First-principles data

According to PBEsol, a (11-20)-oriented surface of HfZrCu6 (space group #148) (11.1 Å film) has a surface energy of 1.9 J/m^2. According to HSE06, a (11-20)-oriented surface of TiTa2NbMo4 (space group #166) (6.8 Å film) (remark: doubtful: it includes the strain energy of another functional's geometry) has a surface energy of 2.8 J/m^2. According to r2SCAN, a (110)-oriented surface of Y3ScIn4 (space group #123) (5.1 Å film) has a surface energy of 1.0 J/m^2. According to r2SCAN, a (100)-oriented surface of Ti2C (space group #62) (5.0 Å film) has a surface energy of 2.7 J/m^2.